LAK on r2SCAN geometries predicts that an O atom (bonded to 1 In and 2 Ga at 1.81 to 2.26 Å) in a-InGaZnO₄ (low density, 4.75 g/cc) (quenched, defect-free, sample ID 1) (remark: such values missed their lab check; a learned potential made the glass) has a ¹⁷O C_Q of 5.08 MHz.